Crystal, Symmetry, Case, Functional, Result
MgLi2SiTe4, I-42m, -, optB88-vdW, shear modulus (Hill average) 9.55 GPa; Young's modulus (Hill average) 25.57 GPa; elastic constant C11 38.43 GPa; elastic constant C12 23.96 GPa; elastic constant C13 20.88 GPa
CsScGeBr6, P312, at 4 GPa, hybrid DFT (HSE06), calculated band gap 3.22 eV